| Compound | Space group | Case | Method | Result | observed |
|---|---|---|---|---|---|
| monoclinic NaOH(010) slab | P2₁/m | d_slab = 8.4 Å | r2SCAN meta-GGA | ionization energy 4.5 eV | - |
| ilmenite-type LiNbO₃(101̄1) slab | R3̄ | d_slab = 13.0 Å | HSE06@PBE | electron affinity 3.0 eV | LiNbO3 (R3c): electron affinity 1.5 eV |
| rhombohedral Al₄C₃ | - | point defect Alᵢ⁰, (0001) biaxial strain ε = +1.5%, 49-atom cell, Al-rich limit | DFT (PBEsol) | defect formation energy 3.8 eV | - |
| Lu₂GeSiO₇ | Cm | - | DFT (PBE) | energy of formation -3.0 eV/atom | - |